- amorphous ternary oxide containing indium and zinc in a mole ratio of 1 to 5, O atom (bonded to 1 In and 3 Zn; 3.50 Å from the defect) at an O vacancy (charge 0; the missing O was bonded to 1 In and 3 Zn; nearest metals Zn at 1.6 Å, Zn at 1.7 Å, In at 2.2 Å, Zn at 2.6 Å and Zn at 3.1 Å): DFT-r2SCAN (remark: such values missed their lab check; a learned potential made the glass; the sign means little, as η is near 1) C_Q(¹⁷O) -3.92 MHz, quadrupolar asymmetry 1
- GaN, (V_N + H_i) complex, charge +1, spin 1/2, about Cs symmetry, nucleus: Ga with 4 N at 1.94 to 1.95 Å, 3.12 Å from the atom with the most spin, mean of 2 alike: DFT-HSE06 (remark: this charge is never the stable one; the sign means little, as η is near 1) ⁶⁹Ga nuclear quadrupole coupling eQV_zz/h 5.28 MHz, η_EFG 0.96
- amorphous-phase Ga2O3, O atom (of a hydroxyl; neighbours Ga at 1.86 Å (which has 4 O), Ga at 1.96 Å (5 O); H at 0.994 Å; 0.99 Å from the defect) at interstitial H (charge +1; as a hydroxyl; nearest metals Ga at 2.4 Å, Ga at 2.5 Å, Ga at 2.6 Å, Ga at 2.7 Å and Ga at 3.2 Å): r²SCAN with half a core hole (remark: such values missed their lab check; a learned potential made the glass) change in oxygen K-edge X-ray absorption onset energy from that of the same atom without the defect 1.50 eV, change in oxygen K-edge X-ray absorption centroid energy from that of the same atom without the defect 1.34 eV
- Ru(0001) (clean) vs. a-HfO2 (6.7 OH nm⁻²), initial uptake of (2,4-dimethylpentadienyl)(ethylcyclopentadienyl)ruthenium with no inhibitor, p_precursor = 10 Pa: transition-state theory on optB88-vdW//r²SCAN+rVV10 (no better than guessing on published processes) (remark: r2SCAN+rVV10 missed its lab check on sticking probabilities; first steps on ideal surfaces, not a film's selectivity; one patch of a glass that a learned potential made; the limits are for a further step that takes 1 s or no time; this approach missed its lab check on selectivity; uptake on Ru(0001) may be too high) lower limit of log10 r_uptake(Ru(0001)) − log10 r_uptake(HfO2) at 150 °C 0.0, upper bound for the uptake rate on Ru(0001) relative to that on HfO2, as log10, at 150 °C 4.0
- alpha-quartz SiO2 in P3221, vacancy of O next to interstitial H, charge 0, spin 1/2, about C1 symmetry, nucleus: O with 2 Si at 1.61 Å, 2.94 Å from the atom with the most spin: DFT-HSE06 (remark: this charge is never the stable one) l = 1 component of the spin population in the atom's PAW sphere 0.031 electrons
- vanadium on Mo's site in free-standing monolayer MoS2 (2H) under 2% biaxial compression: r²SCAN+rVV10 (remark: not checked against measurements) neutral formation energy from bcc V and bcc Mo 0.25 eV
- La substituting for Hf paired with an O vacancy at the 180° domain wall on (010) in polar orthorhombic (Pca2₁) HfO2, tetragonal distortion in antiphase across a Pbca-like boundary, polar layers not offset, net charge +1, pair at nonpolar parent coordinates (0, 0, 0) and (-0.25, -0.25, -0.25), O site of coordination number 3, 53 Å² of boundary per pair: r²SCAN on r²SCAN+rVV10 geometries (remark: not checked against measurements; the defect changes its form as the wall passes; a layer can be half reversed, so the wall's places are only nominal; uncorrected for its images' field, which can attract the wall) defect binding energy at the domain wall, where positive values favour binding -0.021 eV
- one Cd atom on free-standing graphene with a Stone-Wales defect, at its energetically most favourable site: r²SCAN+rVV10 (remark: the atom heals the defect) distance from the sheet's mid-plane 3.35 Å, Bader charge on the Cd atom 0.03 e, Hirshfeld-partitioned spin magnetization on Cd 0.00 μ_B, spin moment of the whole cell (N↑ − N↓) 0 μ_B, minimum Cd–C separation 3.63 Å
- a-In–Ga–Zn–O with cation ratio In:Ga:Zn = 2:1:1, O atom (bonded to 3 In and 1 Zn; 3.80 Å from the defect) at interstitial H (charge -1; as a hydroxyl; nearest metals Ga at 2.4 Å, In at 2.5 Å, In at 2.6 Å, Zn at 2.7 Å and In at 3.0 Å): DFT-r2SCAN (remark: not checked against measurements; a learned potential made the glass; it may ionize in a larger cell; metals trap two of the electrons, and in HSE06 such forms are almost never as stable as charge +1; without the cell's charged background, about 0.2 eV higher per unit of positive charge; with the core hole its sign may differ) initial-state O 1s core-level shift (CLS) from the mean O binding energy in the defect-free film -0.24 eV, O 1s BE shift (initial state only, same atom, defective minus pristine) -0.48 eV
- Si4O5N2 on Si(001), Si dangling bond (backed by three Si, a model of the Pb1 centre) near the interface, 1.0 Å into the Si from interface 2, total charge -1, reaction: Si-H → bare Si + H in a nearby bond: r²SCAN + transition-state theory with a kT/h prefactor (remark: one path at one site in one model; a carrier stays in the bands, so the reacting atoms have another charge; the same calculation in HSE06 missed its lab check) decadic logarithm of the forward rate constant in 1/s, corrected for zero-point energy, at 125 °C -16.8, decadic logarithm of the forward rate constant in 1/s, corrected for zero-point energy, at 400 °C -4.4
- MoCl5 + Si(OCH3)(OSiH3)3 → Mo(CH3O)Cl4 + SiCl(OSiH3)3 transition state (gas phase), doublet path; second reactant: a molecular model of a methoxy group; surface modeled: silica: ωB97X-D3(BJ) bond-forming Si···Cl distance 2.29 Å, Mayer bond order between the bond-forming Si and Cl atoms 0.60
- gaseous RuH(OC6H5)(C2H5)Cp(CO): ωB97X-D3(BJ) (remark: a species has a lower, rearranged form) total dipole moment 6.00 D
- orthorhombic (Pca2_1) Hf0.5Zr0.5O2(001) ferroelectric capacitor with Mo(110) electrodes at zero bias, 8 cation layers thick, ordered alloy, bcc Mo strained to match the film, abrupt interfaces, single domain, polarization relative to cubic fluorite, 1/6 extra O per outermost cation at the top interface, P pointing toward that interface: PBEsol on r²SCAN+rVV10 geometries (remark: not checked against measurements) internal electric field along the film normal (positive along the polarization) -0.6 MV/cm
- gas-phase dissociative ionization e⁻ + ZnMe(OEt) → Zn(OEt) + CH3⁺ + 2 e⁻: r²SCAN-D4//ωB97X-D3(BJ) (remark: not checked against measurements) 0 K thermochemical threshold energy 13.15 eV
- perovskite BaTiO3 with 2 Ca for Ba in 8 formula units, one quasi-random cell, stress-free, space group P4mm: DD-PBE0 on r²SCAN+rVV10 geometries (remark: not checked against measurements) calculated electronic band gap 3.4 eV
- zinc-blende BN, V_B center, charge -3, atom: N with 3 B at 1.46 Å, 1.7 Å from the defect: DFT-r2SCAN ground-state Bader charge of N -2.20 e, change in N Bader charge relative to the perfect crystal -0.01 e
- InGaZnO4 in P2/m, monoclinic, (V_Ga + V_O) complex, ordered-cation model, O site with local environment Ga×2, Zn×2, mean 1.99 Å, N↑ − N↓ equivalent to 1 μB at q = 0 and 0 μB at q = -1: DFT-HSE06 (remark: such values missed their lab check) emission linewidth at 0 K for electron capture by the 0 charge state 0.50 eV
- the asymmetric 40.5° grain boundary (5 -14 3)/(-5 -13 6) (Σ23) in fcc Al: r²SCAN + Landauer transport (remark: this method missed its lab check) RA product 0.406 fΩ m², electron reflection coefficient R (mean), (5 -14 3) side incidence 37.2 %, electron reflection coefficient R (mean), (-5 -13 6) side incidence 36.3 %, conductance per area from the Landauer formula 0.9058 ×10¹⁵ S/m²
- Si, N_i center, charge 0, spin 1/2, about Cs symmetry, nucleus: Si with 4 Si at 2.36 to 2.45 Å, 5.66 Å from the atom with the most spin: r²SCAN on HSE06 geometries site spin magnetisation (Voronoi-cell integration) 0.063 electrons
- InP, (V_In + V_P) complex, charge -1, spin 1/2, about C3v symmetry, nucleus: P with 4 In at 2.56 Å, 6.33 Å from the atom with the most spin, mean of 3 alike: r²SCAN on HSE06 geometries (remark: this charge is never the stable one) site spin magnetisation (Voronoi-cell integration) 0.008 electrons
- missing oxygen atom in amorphous In-Zn oxide with an In-to-Zn atomic ratio of 1:3: HSE06 + transition-state theory with r²SCAN prefactors (remark: a learned potential made the glass; not checked against measurements) sample-to-sample standard deviation of the diffusion activation energy, charge +2, 100–400 °C 0.27 eV
- Al3Hf in I4/mmm, randomly placed Al vacancies, D022 structure, 6.2 per 100 lattice sites, or 8% of the Al sites: DFT-PBEsol atomic RMSD from ideal lattice sites 0.12 Å, largest principal strain against the perfect crystal at equal volume (in any cell, uncertain by up to 2 points) 1.3 %
- bare α-Al2O3(0001), reaction SiMe3Cl → SiMe3* + Cl* (dissociative adsorption), 1.37 nm² cell: r²SCAN+rVV10 (remark: not checked against measurements) precursor-state adsorption energy before reaction (negative = bound) -1.12 eV, E(product) − E(separated reactants) -1.80 eV, product energy referenced to the separated reactants, at the energetically preferred site found -2.12 eV
- Sc- and V-codoped o-ZrO2 (Pca2₁), Sc at 6.25% and V at 6.25% of the cation sublattice, zero external stress, random alloy modelled by one Zr28Sc2V2O64 SQS: DFT-PBEsol (remark: not checked against measurements) bulk modulus (Voigt–Reuss–Hill average) 166 GPa, Hill average of the shear modulus, μH 81 GPa
- w-Al0.75Sc0.25N with 8.33% P on the anion sublattice, no applied stress, one SQS realization with cell contents Al36Sc12P4N44, uniformly poled (one domain): DFT-PBEsol (remark: not checked against measurements) elastic constant C11 291 GPa, elastic constant C12 146 GPa, elastic constant C13 110 GPa, elastic constant C33 223 GPa, elastic constant C44 90 GPa
- R-type (parallel) bilayer InSe sliding from the AbbA BccB state to the AbbA CaaC state, layers pressed together at 8 GPa, registry given from bottom to top, anions as capital letters: DFT (LDA) (remark: not checked against measurements) 2D elastic stiffness constant C11 of the monolayer 57.5 N/m, 2D elastic stiffness constant C12 of the monolayer 16.5 N/m
- clean Ru(0001) surface, O atom (in Cl3MoO; bonded to Mo, and to Ru of the surface) of the adsorbed product of the step MoOCl4 → MoOCl3* + Cl*, areal coverage of 0.99 per square nanometer: r²SCAN+rVV10 (remark: the product may have lower forms) internuclear distance of the oxygen-molybdenum bond 1.78 Å, O(adsorbate)-Ru(surface) bond distance 2.06 Å, height above the topmost non-hydrogen atom of the adsorbate-free surface 2.1 Å
- B(NH2)2(NHB(OH)(NH2)) + H2O → B(NH2)3 + B(OH)2(NH2) (in water), in pure water, 1 M undissociated molecules, continuum solvation only: ωB97M-V/C-PCM//B3LYP-D4 (remark: checked against only a few measurements) ΔG_rxn at 25 °C -43.1 kJ mol⁻¹
- O-covered Ge(100) at 1.6 O atoms/nm², starting from the clean p(2×2) buckled-dimer surface, removal of one surface atom as GeO(g), 1.28 nm² supercell: HSE06//r²SCAN+rVV10 (remark: not checked against measurements; a rebuilt layer, which a real surface needn't reach; an upper bound) E_removal (easiest site found, any ligands from the surface) 3.44 eV
- isolated neutral Cd–Hg atom pair, lowest electronic state found, unrestricted calculation: scalar-relativistic Hartree-Fock (remark: unlike r2SCAN's) net number of unpaired electrons at 0.45 Å 2, net number of unpaired electrons at 1.6 Å 2
- isolated neutral Tc–W atom pair, lowest state found, referenced to the free atoms: scalar-relativistic MP2 (remark: not checked against measurements; lacks spin-orbit coupling, which matters here; less sure, as one determinant describes the pair poorly; far from CCSD(T), as second order isn't enough) pair interaction energy at an interatomic distance of 1.8 Å -7.078 eV
- ZrO2 in the polar orthorhombic Pca2_1 phase, coherent (nucleation-free) switching with polar-spacer role reversal, (111) film, +1% biaxial strain: r²SCAN+rVV10 (remark: this method missed its lab check; real films switch at far lower fields) intrinsic coercive field for forward switching, from the steepest slope of the energy path 10.3 MV/cm, ideal coercive field from the steepest point of the switching energy profile, backward 10.3 MV/cm